Calculated properties

MgTaIrZn [F4̄3m] / HSE / theoretical lowest direct bandgap 1.266 eV / hole effective mass (harmonic mean over directions) 0.522 m_e / Voigt–Reuss–Hill shear modulus 69.18 GPa / Hill Young's modulus EH 183.9 GPa / elastic stiffness c11 221.5 GPa / elastic stiffness c12 157.9 GPa
Y3Ru2Au [P4/mmm], +3% uniaxial strain along [100], other dimensions held / PET-OMAD-S (machine-learned potential) (remark: without LO-TO splitting) / highest-frequency Γ mode without LO–TO splitting 207 cm^-1
InAlGa2TeSe3 [Cm] / r2SCAN+D3(BJ) / lowest optical phonon frequency at Γ (imaginary shown as negative) 48.47 cm^-1
Ta4Hf3NbC4 [P1] / HSE / formation energy per atom -0.7 eV per atom
TiNbAl6 [P4/mmm] / SevenNet-0 (machine-learned potential) / formation energy per atom -0.4 eV per atom
Pb₂SeTe [R3̄m] / r²SCAN / lattice parameter a 4.495 Å / cell parameter along the c axis 43.99 Å / calculated density 8.038 g cm⁻³ / average nearest-neighbor distance 3.160 Å / shortest Te–neighbor distance in the first coordination shell 3.243 Å / maximum distance from Te to its first-shell neighbors 3.247 Å
Al₇GaP₃As₄Sb [Pm] / HSE / average volume per atom 23 Å³/atom
Mg₂ScWO₆ [C2/m] / r²SCAN / calculated density 5.620 g cm⁻³ / average nearest-neighbor distance 1.981 Å / lattice parameter a 9.234 Å / unit cell dimension b 5.586 Å / cell parameter along the c axis 5.146 Å / lattice parameter β (conventional cell) 123.8 degrees
GaAl₂P₃ [P3m1], (0001) plane strained biaxially by -1.2% / TASK / theoretical E_gap 2.3 eV
ScNbO₄ [F4̄3m] / GGA-PBEsol / Poisson's ratio from the Hill-averaged bulk and shear moduli 0.426 / longitudinal acoustic velocity (polycrystalline average) 6.840 km s⁻¹ / transverse sound velocity vt of the polycrystalline aggregate 2.452 km s⁻¹ / Debye temperature ΘD from the average sound velocity 272.6 K
RbKAuAs [Ama2] / MACE-MPA-0 (machine-learned potential) (remark: without LO-TO splitting) / highest-frequency Γ mode without LO–TO splitting 202 cm^-1
Ba₃S₂Se [P3̄m1] / AM05 / average electron effective mass 0.40 m_e